Simulation summary

15R-BaMnO$_{3}$ was studied in r2SCAN+U, where its shortest Mn–O distance equals 1.88 Å and its shortest Ba–O distance equals 2.84 Å.

Within DFT-r2SCAN, Pd$_{6}$BAs$_{2}$ in P2$_{1}$/c, no. 14 is found to have a palladium 4d occupation number per atom of 9.2, a Pd 4d-band center vs. E$_{F}$ (occupied states) of -3.42 eV, a boron 2p occupation number per atom of 2.2, a B 2p-band center vs. E$_{F}$ (occupied states) of -5.42 eV, an arsenic 4s occupation number per atom of 1.6 and an As 4s-band center vs. E$_{F}$ (occupied states) of -11.93 eV.